HfZrO4 (Pc), La on Zr's site next to interstitial H, polar orthorhombic phase, Hf and Zr in alternate (001) planes, charge +1, spin 1/2, about C1 symmetry, nucleus: Hf with 7 O at 2.01 to 2.28 Å, 4.01 Å from the atom with the most spin by DFT-HSE06 (remark: a lower, rearranged state exists; the isotropic part lacks core polarization) => ¹⁷⁷Hf A-tensor eigenvalue of smallest magnitude 11.3 MHz, intermediate-magnitude principal value of the ¹⁷⁷Hf hyperfine tensor 11.7 MHz, ¹⁷⁷Hf HFC principal value Aii (greatest in magnitude) 26.5 MHz